Simulation summary

At the DFT-PBEsol level, a Cd-on-Ag substitution (CdAg) in silver mercury gallium sulfide AgHg2GaS4 [I-42m, tetragonal] (1-in-4 replacement) shows a calculated gap between filled and empty levels of 0.000 eV and a calculated widest gap near the Fermi level of 0.201 eV.
According to DFT (LDA), a Bi-on-Sb substitution (BiSb) in Zn2Sn2P3Sb [C2, monoclinic] (1-in-4 replacement) (remark: doubtful: it includes the strain energy of another functional's geometry) has a substitution energy of 0.37 eV.